Cs1 O2 Rb1 in C2221 by HSE (remark: doubtful: it includes the strain energy of another functional's geometry) -> energy of mixing from CsO and RbO in the Cmce structure 5.984 meV/atom